At the r2SCAN+rVV10//rev-vdW-DF2 level, SiF₂CH₃* → CH₃* + SiF₂* on Pt(111) (remark: not checked against measurements) shows a reaction energy at infinite separation of the adsorbed species of -0.51 eV.

At the binary-encounter-Bethe (BEB) theory on Hartree-Fock orbitals with an ωB97M-V threshold level, gaseous TeF6 (name: tellurium hexafluoride) (remark: this method missed its lab check; its ionization threshold is unsure) shows a peak electron-impact total ionization cross section (TICS) of 8.42 Å².

At the r2SCAN-D4/SMD//B3LYP-D4 with no outer waters level, the aqueous conversion of [Mg(C6H5O7)(OH)(H2O)2]²⁻ (octahedral, singlet, ligand bound by 1 alcohol OH and 2 carboxyl O, protonated at coordinated alcohol O) to [Mg(C6H5O7)(OH)(H2O)3]²⁻ (octahedral, singlet, ligand bound by 1 alcohol OH and 1 carboxyl O, protonated at coordinated alcohol O) (balanced by liquid water; ligand, in any protonation state: citrate) (remark: not checked against measurements) shows a standard Gibbs energy change (ΔG°, 25 °C) of 20.4 kJ/mol.

At the r²SCAN level, an O atom (bonded to 3 Ga; 3.80 Å from the defect) at an O vacancy (charge 0; the missing O was bonded to 3 Ga; nearest metals Ga at 1.5 Å, Ga at 1.7 Å, Ga at 1.9 Å, Ga at 3.6 Å and Ga at 3.6 Å) in amorphous indium-gallium oxide (1:5 In:Ga) (remark: such values missed their lab check; a learned potential made the glass) shows a C_Q (e²qQ/h) of ¹⁷O of 5.23 MHz and an asymmetry η_Q of the quadrupole coupling tensor of 0.45.

At the harmonic transition-state theory on rev-vdW-DF2 level, H₂O* → OH* + H* on Rh(211) with 1.7 hfac ligands per nm² preadsorbed (1.78 nm² cell, hfac: hexafluoroacetylacetonate) (remark: this method missed its lab check on clean surfaces' barriers; the layer rearranges into a lower form than its reference; the layer has a lower arrangement that the search missed; counts from the reactant's rearranged layer; the search may have missed a lower arrangement of the layer) shows a log10 k_fwd (s⁻¹) at 200 °C of 3.5, a log10 k_fwd (s⁻¹) at 300 °C of 5.2 and a log10 k_fwd (s⁻¹) at 400 °C of 6.4.

At the HSE06 level, the Ca-H pair (Ca_{Ga}–Hᵢ) in beta-Ga₂O₃ (in its lowest form at each charge) (remark: the supercell may bias an open shell's anisotropy; not checked against measurements) shows an ε(+1/0) − E_VBM at ΔV/V = -1.5% (hydrostatic) of 0.478 eV, an ε(+1/0) − E_VBM at ΔV/V = +1.5% (hydrostatic) of 0.499 eV, a Fermi level above E_V at which the stable charge state changes between +1 and 0, with +2% biaxial strain in the (001) plane of 0.396 eV, a defect level E(+1/0) − E_v, uniaxially stressed along [100] to -1% strain of 0.485 eV and a defect level E(+1/0) − E_v, uniaxially stressed along [100] to +1% strain of 0.480 eV.

At the optB88-vdW//rev-vdW-DF2 level, the reaction Ni(CH2CHCH2)(Cp)* → Ni(cyclo[CCHCHCHCH])(CH2CHCH2)* + H* on Si-terminated NiSi2(111) precovered with 5.2 CH3 per nm² (1.15 nm² cell) (remark: the same calculation in rev-vdW-DF2 missed its lab check on clean surfaces' barriers; only an estimate, as no saddle converged) shows an activation energy from the adsorbed reactant of 0.93 eV, an apparent activation barrier, referenced to the gas-phase reactant of 0.03 eV and a difference in gas-referenced transition-state energy between the covered and clean surfaces (covered − clean) of 0.85 eV.

According to r2SCAN-D4/SMD//B3LYP-D4, Si-H cleavage by NH₂O⁻(aq) in Si(SiH₃)F₂-H (cluster model for Si) (3 further explicit waters, etchant at 1 mol/L, associative path) (remark: this method missed its lab check; in ωB97M-V/SMD it lies below a neighboring minimum, so is no barrier from that side) has a ΔG_TS1 referenced to the separate reactants (Si–O bond making and H transfer, T = 25 °C) of 16.4 kJ/mol.

At the RPBE//r2SCAN+rVV10 level, the removal of one surface atom as Au(g) on initially bare Au(111), after adsorbing 1.1 F per nm² (0.87 nm² cell) (remark: not checked against measurements; an upper bound) shows a removal energy at the easiest site found, with any ligands taken from the surface of 2.71 eV.

According to rev-vdW-DF2, the band of the antisymmetric N-H stretch of NH2 bonded to two Hf (one mode per cell) at the reacting site before the step N-H* + SiMe3(NMe2) → N-SiMe3* + HNMe2 on amine-functionalized monoclinic HfO₂(001) (3.8 bridging NH₂ per nm², 3.8 bridging OH per nm²) (1.1 nm² cell) (remark: such values missed their lab check in r2SCAN+rVV10) has a harmonic wavenumber of 3456 cm-1.

At the r2SCAN-D4/SMD//B3LYP-D4 with no outer waters and a literature proton hydration energy level, [Ca(C₅H₇O₂)(H₂O)₅]⁺ = [Ca(C₅H₇O₂)(OH)(H₂O)₃] + H₂O + H⁺ (aqueous) (ligand, in any protonation state: acetylacetonate) (remark: the same calculation in ωB97M-V/SMD missed its lab check; the method's mean absolute error on like measurements is 4.0 log units) shows an acidity constant pK_a at 25 °C of 16.1.

According to r2SCAN on PBEsol geometries, randomly placed S atoms on Al sites in NiAl (space group Pm-3m) (11.8 per 100 lattice sites, or 24% of the Al sites) (remark: the lattice partly rebuilt itself on relaxing; not fully relaxed) has a N(E_F) of 0.36 states/(eV atom).

According to TASK, interstitial O near the interface of SiO2 on the polar faces of 4H-SiC (0.3 Å into the 4H-SiC from interface 1, the Si face, (0001), of 4H-SiC against SiO2, bonded to 1 C + 1 Si at charge 0, bonded to 4 Si at charge -2) (remark: one site in one model; a metastable level in HSE06; its depth differs with its charge; the same calculation in HSE06 missed its lab check) has a Fermi level above the 4H-SiC VBM at which charge states -1 and -2 have equal formation energy of 0.74 eV.

At the r2SCAN+rVV10 level, a Cl atom (bonded to Mo, and to In of the surface) of intact adsorbed MoO2Cl2 on bare (111) surface of cubic bixbyite In₂O₃ (coverage 0.56 per nm²) (remark: at best metastable, as a reacted form is lower) shows a Cl–Mo bond length of 2.54 Å, a Cl–In bond length to the surface of 2.59 Å and a vertical distance above the highest heavy atom of the adsorbate-free surface of 1.2 Å.

According to r2SCAN+rVV10, a freestanding ZrO₂ membrane with (001) faces and 6 cation layers, derived from the polar oIII polymorph (Pca2_1) (polar axis c, 1×2 cell, with 2 × (OH⁻ added on the positive face and H⁺ added on the negative face), doped with 1 Nb for Zr and 1 N for O per 53 Å² cell, dopants in the outermost cation layer at the polarization's positive face) (remark: not checked against measurements; includes a lasting rearrangement of the host; sensitive to the arrangement of H; the k-mesh can miss a band edge) has an IE (positive polar face) of 6.63 eV, an ionization energy of the negative polar surface of 5.89 eV, an electron affinity χ of the positively poled surface of 3.08 eV, a depth of the conduction band minimum below the vacuum level of the negative polar face of 2.33 eV and a calculated VBM–CBM gap (counting any surface states) of 3.6 eV.

At the RPBE//r2SCAN+rVV10 level, the etch step *RuO + *F → RuOF(g) (the Ru is an adatom, and takes F from the terrace) on (101̄0) surface of ruthenium carrying 1.1 F per nm² on the terrace (0.92 nm² cell) (remark: not checked against measurements; its electronic state is in doubt; r2SCAN+rVV10's magnetism here may be an artefact; the open-shell product is less sure) shows an E_rxn to the isolated products of 4.69 eV and an energy cost of releasing the gaseous product from its lowest adsorbed form found of 5.01 eV.

According to r2SCAN on r2SCAN+rVV10 geometries, a surface Ga atom (bonded to 5 O; 4.4 Å below the adsorbate-free surface's top heavy atom) beside intact adsorbed Pt(MeCp)Me3 on a-InGaZnO₄ (6.9 OH/nm²) (coverage 0.86 per nm²) (remark: one small patch, and a learned potential made the glass; the surface is metastable, as it has a lower form; partly dissociated, with a bond stretched by over 18%; a bond of the surface opens) has a Ga Bader charge (ground state) of 1.92 e and a net Bader charge of the core-ionized gallium atom, core-hole charge included of 2.30 e.

At the r2SCAN+rVV10 with HSE06 band edges level, interstitial W in Ge4Se3S (space group P-1) (an ordered alloy, in the growth that favours it most, with chemical potentials relative to the elements of -1.54 eV for W) (remark: a lower state may be missing; not checked against measurements) shows a formation energy (charge -2, Fermi level at VBM) of 6.79 eV, a formation energy (charge -3, Fermi level at VBM) of 8.09 eV, a formation energy (charge -4, Fermi level at VBM) of 9.48 eV and a defect formation energy E^f for a mid-gap Fermi level of 4.77 eV.

At the TASK on r2SCAN geometries level, InGaZnO₄ (space group R3m) doped with 1.4×10²¹ cm⁻³ Y on 11.1% of the Zn sites (crystal with Ga and Zn in separate layers, periodic array of neutral dopants, at the undoped r2SCAN lattice, no spin-orbit coupling) (remark: the same calculation in HSE06 missed its lab check) shows a calculated band gap change of the undoped host at the same electron concentration in a jellium background of -0.034 eV, a shift of the absorption edge to higher energy in the dopant-free host with the same number of extra electrons in jellium of 1.243 eV, an electron optical effective mass (undoped host, same electron concentration, jellium background) of 0.473 m_e and a bare plasma energy of the jellium-doped host at the same electron density of 1.99 eV.

At the r²SCAN level, Ge substituted for Cu at the (211) twin boundary of θ-phase CuAl₂ (one solute atom per 0.74 nm²) (remark: not checked against measurements) shows a minimum segregation energy over all sites, relative to a substitutional site in bulk CuAl₂ (negative if bound) of -0.19 eV.

At the transition-state theory on RPBE with r2SCAN+rVV10's prefactor level, a single Mn atom adsorbed on the Cu(110) surface at a biaxial tensile strain of 3% (remark: not checked against measurements; the adatom is metastable, as it's lower once it enters or rearranges the surface) shows a per-path rate constant for hopping in the direction with the second-lowest barrier at 25 °C of 3.2e-05 s⁻¹, a per-path rate constant for hopping in the direction with the second-lowest barrier at 100 °C of 0.083 s⁻¹, a per-path rate constant for hopping in the direction with the second-lowest barrier at 250 °C of 650 s⁻¹ and a per-path rate constant for hopping in the direction with the second-lowest barrier at 400 °C of 93000 s⁻¹.

At the r2SCAN on HSE06 geometries level, the F-La pair (F_{O}–La_{Al}) in sapphire (Al₂O₃) (charge 0, spin 1/2, about C1 symmetry, nucleus: La with 9 O at 2.15 to 3.05 Å and 1 F at 2.22 Å, part of the defect, 3.09 Å from the atom with the most spin) (remark: this charge is never the stable one) shows a Voronoi spin population of the atom of 0.208 electrons.

At the r²SCAN level, Al substituting for the Si of a Si dangling bond with three N back-bonds near the interface of Si₃N₄ on the polar faces of GaN (1.0 Å into the amorphous Si3N4 from interface 2, the N face, (000-1), of GaN against Si3N4) (remark: one site in one model; shallow levels aren't counted) shows a stable charge from the valence band maximum to the conduction band minimum of GaN of 0.00 e.

At the HSE06 level, P on the Al site (P_{Al}) in ordered AlSb₀.₁₂₅As₀.₈₇₅ (space group F4̄3m, #216) (an ordered alloy, on the 16e site with 3 As + 1 Sb neighbours at a mean 2.49 Å) shows a ZPL energy for electron capture by the +2 charge state of 0.96 eV, a Franck–Condon relaxation energy on electron trapping by the +2 charge state of 0.23 eV, an average phonon energy for electron capture in charge state +2 of 31 meV, a lower-bound estimate of the Huang–Rhys parameter S for electron trapping in charge state +2 of 7.5, a classical NMP barrier (e⁻ capture, initial charge state +2) of 0.58 eV and a luminescence peak if a centre of charge +2 captures an electron radiatively of 0.73 eV.